DFT results

monoclinic NaLi3C2O6 (No. 12) was studied in r²SCAN+D3(BJ) (remark: doubtful: it includes the strain energy of another functional's geometry), where its enthalpy of mixing ΔH_mix from the C2/m end members Na2CO3 and Li2CO3 equals 45.33 meV/atom. Within r²SCAN+D3(BJ), monoclinic Na3LiC2O6 (No. 8) (remark: doubtful: it includes the strain energy of another functional's geometry) is found to have an enthalpy of mixing ΔH_mix from the C2/m end members Na2CO3 and Li2CO3 of 31.43 meV/atom. Within PBE, monoclinic NaLiCO3 (No. 12) (remark: doubtful: it includes the strain energy of another functional's geometry) is found to have an enthalpy of mixing ΔH_mix from the C2/m end members Na2CO3 and Li2CO3 of 47.67 meV/atom.